Computed values

compound & space group & case & method & remark & result \\
\hline
orthorhombic Mg$_3$Ga$_2$Al & Ibam & (010) surface, 14.2-Å-thick slab & r2SCAN & doubtful & work function 3.5 eV \\
hexagonal ScAg$_3$Al$_2$ & P6$_3$/mmc & niobium on the scandium site (Nb$_{\mathrm{Sc}}$), 1 out of 6 & r²SCAN+SOC & - & density of states within about 0.4 eV of the Fermi level 0.419 states/eV per atom \\
cubic Ba$_2$OsH$_6$ & Fm$\bar{3}$m & (111) surface, 13.8-Å-thick slab & MACE-MPA-0 (machine-learned potential) & - & surface energy 0.4 J/m² \\
monoclinic Rh$_3$IrGe$_4$ & Pm & neutral germanium vacancy defect (Vac$_{\mathrm{Ge}}$) (site 4 of 4), 32-atom simulation cell, with respect to the elemental phases & r²SCAN+SOC & doubtful: it includes the strain energy of another functional's geometry & formation energy 3.1 eV \\